Computed values

HSE06 + spin-orbit coupling predicts that LaBiS3 (P2_1/m) has a thermopower S (undoped, T = 900 K) of -292 μV K⁻¹. r²SCAN + spin-orbit coupling predicts that rubidium diuranate (P2_1/c) has an undoped Seebeck coefficient along the best-conducting direction at 900 K of -129 μV K⁻¹, a Seebeck coefficient α without doping (second most conductive axis, T = 900 K) of -348 μV K⁻¹ and a 900 K undoped thermopower along the axis of third-highest σ of 992 μV K⁻¹. r²SCAN + spin-orbit coupling gives HfCoP (Pnma) (remark: The undoped crystal's own electrons and holes change the coefficient by 10 μV/K or more up to 10²¹ per cm³ at 300 K, up to 10²¹ at 600 K and up to 10²¹ at 900 K, and the second set's often at heavier doping and lower temperature too. Those values, of which some even have their sign reversed, hang on the overlap, and on giving electrons and holes the same relaxation time. r2SCAN can close a real gap. HSE06 gives these bands no gap) a thermopower S (undoped, T = 300 K) of -27 μV K⁻¹, a thermopower S (undoped, T = 600 K) of -34 μV K⁻¹ and a thermopower S (undoped, T = 900 K) of -39 μV K⁻¹. r²SCAN + spin-orbit coupling gives scandium sesquitelluride (P-31c) (remark: The undoped crystal's own electrons and holes change the coefficient by 10 μV/K or more up to 10¹⁸ per cm³ at 300 K, up to 10¹⁹ at 600 K and up to 10²⁰ at 900 K, and the second set's often at heavier doping and lower temperature too. Those values hang on the gap, and on giving electrons and holes the same relaxation time. r2SCAN usually makes a gap too narrow. HSE06 gives these bands a gap of 0.54 eV) a Seebeck coefficient Sa of the undoped material at 300 K of 182 μV K⁻¹, a Seebeck coefficient Sa of the undoped material at 600 K of 112 μV K⁻¹, a Seebeck coefficient Sa of the undoped material at 900 K of 100 μV K⁻¹, an undoped c-axis Seebeck coefficient at 300 K of 310 μV K⁻¹, an undoped c-axis Seebeck coefficient at 600 K of 202 μV K⁻¹ and an undoped c-axis Seebeck coefficient at 900 K of 156 μV K⁻¹. HSE06 + spin-orbit coupling gives HfTi2Ni2Pd2As4 (Pm) a 300 K undoped thermopower along the axis of third-highest σ of -20 μV K⁻¹, a 600 K undoped thermopower along the axis of third-highest σ of -23 μV K⁻¹ and a 900 K undoped thermopower along the axis of third-highest σ of -34 μV K⁻¹. r²SCAN + spin-orbit coupling predicts that LiBeP (P4/nmm) has a thermopower S (undoped, T = 900 K) of -19 μV K⁻¹. r²SCAN + spin-orbit coupling gives Cu2MgSiSe2S2 (Fmm2) a Seebeck coefficient Sa of the undoped material at 900 K of -522 μV K⁻¹, an undoped thermopower at 900 K with ∇T along b of -650 μV K⁻¹ and an undoped c-axis Seebeck coefficient at 900 K of -750 μV K⁻¹. HSE06 + spin-orbit coupling predicts that Ge3Se2S (C2/m) has an undoped Seebeck coefficient along the best-conducting direction at 300 K of 196 μV K⁻¹, an undoped Seebeck coefficient along the best-conducting direction at 600 K of 112 μV K⁻¹, an undoped Seebeck coefficient along the best-conducting direction at 900 K of 82 μV K⁻¹, a Seebeck coefficient α without doping (second most conductive axis, T = 300 K) of 193 μV K⁻¹, a Seebeck coefficient α without doping (second most conductive axis, T = 600 K) of 111 μV K⁻¹ and a Seebeck coefficient α without doping (second most conductive axis, T = 900 K) of 76 μV K⁻¹. r²SCAN + spin-orbit coupling gives Sb2SeS2 (R-3m) (remark: The undoped crystal's own electrons and holes change the coefficient by 10 μV/K or more up to 10¹⁸ per cm³ at 600 K and up to 10¹⁹ at 900 K, and the second set's often at heavier doping and lower temperature too. Those values, of which some even have their sign reversed, hang on the gap, and on giving electrons and holes the same relaxation time. r2SCAN usually makes a gap too narrow. HSE06 gives these bands a gap of 0.76 eV) a thermopower S (undoped, T = 300 K) of -342 μV K⁻¹, a thermopower S (undoped, T = 600 K) of -119 μV K⁻¹ and a thermopower S (undoped, T = 900 K) of -60 μV K⁻¹. r²SCAN + spin-orbit coupling predicts that ZnIn2Te2S2 (P1) has an undoped Seebeck coefficient along the best-conducting direction at 900 K of -198 μV K⁻¹, a Seebeck coefficient α without doping (second most conductive axis, T = 900 K) of -605 μV K⁻¹ and a 900 K undoped thermopower along the axis of third-highest σ of -665 μV K⁻¹. HSE06 + spin-orbit coupling gives Ag4HgGe2S7 (Cc) a thermopower S (undoped, T = 900 K) of -808 μV K⁻¹. HSE06 + spin-orbit coupling gives AgCu3In4Te8 (P1) an undoped Seebeck coefficient along the best-conducting direction at 600 K of -423 μV K⁻¹, an undoped Seebeck coefficient along the best-conducting direction at 900 K of -280 μV K⁻¹, a Seebeck coefficient α without doping (second most conductive axis, T = 600 K) of -420 μV K⁻¹, a Seebeck coefficient α without doping (second most conductive axis, T = 900 K) of -275 μV K⁻¹, a 600 K undoped thermopower along the axis of third-highest σ of -392 μV K⁻¹ and a 900 K undoped thermopower along the axis of third-highest σ of -239 μV K⁻¹.